{"formula": "LaMn2Si2B", "sg": "P4/mmm", "case": "(100) surface, ending in half a plane of MnSi2 over LaMnB", "xc": "DFT (r2SCAN)", "local magnetic moment of the topmost Mn atoms [Bohr magnetons]": 2.83}
{"formula": "C6H8Cl2CuN2", "sg": "C2/m", "case": "(100) surface, ending in H2Cl over 2 H", "xc": "r²SCAN+rVV10", "local magnetic moment of the topmost Cu atoms [Bohr magnetons]": 0.59}
{"formula": "monoclinic Gd2Ti4O11(10-1)", "sg": "C2/c, #15", "case": "O termination above O and Gd", "xc": "DFT (r2SCAN)", "local magnetic moment of the topmost Gd atoms [Bohr magnetons]": 6.84}
{"formula": "Li2MnSiO4", "sg": "Pmn21", "case": "(010) surface, ending in Li2O2 over MnSiO", "xc": "r²SCAN+U", "local magnetic moment of the topmost Mn atoms [Bohr magnetons]": 4.04}
{"formula": "monoclinic Sr2Ti6O13(20-1)", "sg": "C2/m, #12", "case": "O termination above O and Sr", "xc": "r²SCAN+U", "local magnetic moment of the topmost Ti atoms [Bohr magnetons]": 0.63}
{"formula": "γ′-Fe3PtN(111)", "case": "a half layer of N termination above Fe3Pt", "xc": "DFT (r2SCAN)", "local magnetic moment of the topmost Pt atoms [Bohr magnetons]": 0.46}
{"formula": "tetragonal Cu3FeS4(101)", "sg": "I-42m, #121", "case": "a half layer of Cu termination above S, Cu, S and Fe", "xc": "DFT (r2SCAN)", "local magnetic moment of the topmost Fe atoms [Bohr magnetons]": 3.08}
{"formula": "rhombohedral LaCr6S8(01-12)", "sg": "R-3, #148", "case": "a half layer of S termination above Cr", "xc": "DFT (r2SCAN)", "local magnetic moment of the topmost Cr atoms [Bohr magnetons]": 2.93}